Simulation summary

| compound | case | theory | remark | initial-state shift in the 1s binding energy of one carbon atom caused by the defect centered 1.1 Å away [eV] | initial-state shift in the 2p binding energy of one silicon atom caused by the defect centered 1.8 Å away [eV] | initial-state shift in the 2p binding energy of one silicon atom caused by the defect centered 1.9 Å away [eV] | initial-state shift in the 1s binding energy of one carbon atom caused by the defect centered 2.2 Å away [eV] | initial-state shift in the 1s binding energy of one carbon atom caused by the defect centered 2.3 Å away [eV] | initial-state shift in the 2p binding energy of one silicon atom caused by the defect centered 2.4 Å away [eV] |
|---|---|---|---|---|---|---|---|---|---|
| nitrided SiO2 on the polar faces of 4H-SiC | interstitial H (charge +1; 4.5 Å into the 4H-SiC from the interface at the Si face (0001) of 4H-SiC; nearest its centre are H at 0.0 Å, C at 1.1 Å and Si at 1.8 Å) in a stack | PBEsol on HSE06 geometries | atoms' shifts narrowly missed their lab check; one small model of the interface | 1.48 | 1.08 | 0.77 | 0.64 | 0.54 | 0.47 |